Computed values

Crystal  Symmetry  Case  Functional  Remark  Result
Cr-doped, O-deficient tetragonal Hf₀.₅Zr₀.₅O₂ (P42/nmc) with Cr on 6.25% of cation sites and compensating vacancies on 1.56% of O sites  -  zero pressure, one Hf₁₅Zr₁₅Cr₂O₆₃ SQS  r²SCAN+rVV10  the tetragonal cell is distorted, and is tetragonal only on average  effective coordination number of O 3.3; mean bond length of O 2.126 Å
α-aluminum oxide  R3̄c  interstitial fluorine, defects of charge -1 at 1×10²⁰ cm⁻³, 300 K, single-mode relaxation time approximation, no scattering by free electrons or holes  PBEsol (partly with r²SCAN force constants) + T-matrix and Boltzmann transport  the same calculation in r2SCAN missed its lab check on dopants that give free carriers; the defect's scattering is probably a little low  phonon frequency (below which 50% of the heat is carried) 4.2 THz; phonon mean free path (below which 50% of the heat is carried) 57 nm